* hafnium titanium carbide Hf2TiC3 (No. 71): WC (remark: doubtful: it includes the strain energy of another functional's geometry) energy of mixing from TiC and HfC in the Fm-3m structure 49.16 meV/atom